DFT results

Task: estimate the WC result for the (100) surface of orthorhombic ScVSi2 (space group Pmn2_1, No. 31) (7.2 Å thick film) (remark: doubtful: it includes the strain energy of another functional's geometry).
Answer: surface energy 1.96 J/m2

Task: estimate the EAM (force field) result for the (11-20) surface of hexagonal PtAu (space group P-6m2, No. 187) (7.0 Å thick film).
Answer: surface energy 0.81 J/m2

Q: What does vdW-DF-cx give for the (100) surface of tetragonal AuPS4 (space group I-4, No. 82) (13.1 Å thick film) (remark: doubtful: it includes the strain energy of another functional's geometry)?
A: The surface energy is -0.10 J/m2.

Q: What does DFT-LDA give for the (11-20) surface of trigonal PtCuAl3 (space group P3m1, No. 156) (6.4 Å thick film) (remark: doubtful: it includes the strain energy of another functional's geometry)?
A: The surface energy is 1.61 J/m2.

Q: What does r2SCAN meta-GGA give for the (010) surface of orthorhombic HfZrTiN3 (space group Imm2, No. 44) (8.9 Å thick film) (remark: doubtful: it includes the strain energy of another functional's geometry)?
A: The surface energy is 1.55 J/m2.

Task: estimate the DFT (PBEsol) result for the (010) surface of Nb2AsP (space group Imm2) (6.9 Å film) (remark: doubtful: it includes the strain energy of another functional's geometry).
Answer: surface energy 2.61 J/m2

Q: What does DFT (PBE) give for the (110) surface of Ru (space group Fm-3m) (8.0 Å film) (remark: doubtful: it includes the strain energy of another functional's geometry)?
A: The surface energy is 2.81 J/m2.

Q: What does DFT (PBEsol) give for the (100) surface of tetragonal RhCuAl4 (space group I422, No. 97) (12.0 Å thick film)?
A: The surface energy is 1.73 J/m2.